Calculated properties

At the HSE06 at r2SCAN's lattice level, C on Al's site next to Ca on Al's site in alpha-Al2O3 [R-3c] (charge -3, C1 symmetry) shows a length of the shortest C–O bond at the defect center of 1.400 Å.
According to r2SCAN+rVV10, a C atom (in C4O4W; bonded to O and W, and to Cu of the surface; one of 2 alike) of the adsorbed product of the step W(CO)5* → W(CO)4* + CO* (earlier: W(CO)6 dissociates at its bond to CO) on adsorbate-free Cu (111) facet (surface coverage 1.14 nm⁻²) (remark: the product may have lower forms) has a carbon–oxygen bond length of 1.16 Å, a carbon–tungsten bond length of 2.04 Å, a C(adsorbate)-Cu(surface) bond distance of 2.34 Å and a height relative to the topmost heavy atom of the surface before adsorption of 2.5 Å.
At the r2SCAN+rVV10 level, a C atom (in C5HCuF6O2; bonded to O and 2 C; one of 2 alike) of the adsorbed product of the step Si-H* + Cu(hfac)2 → Si-Cu(hfac)* + Hhfac on H-terminated Si(100)-(2×1) (one H per dimer atom) (surface coverage 0.85 nm⁻²) (remark: the product may have lower forms) shows a carbon–oxygen bond length of 1.26 Å, a shortest C-C bond distance of 1.39 Å, a length of the longest carbon–carbon bond of 1.54 Å and a height relative to the topmost heavy atom of the surface before adsorption of 3.8 Å.